We ran N12 on the (001) surface plane of RhAg8 (I4/mmm) (film 8.1 angstroms in thickness) (remark: doubtful: it includes the strain energy of another functional's geometry) and found that its surface formation energy is 1.07 J m⁻².
We ran hybrid DFT (HSE06) on the (010) surface of Pb5S2SeTe2 (C2/m) (4.4 Å film) and found that its surface formation energy is 0.16 J m⁻².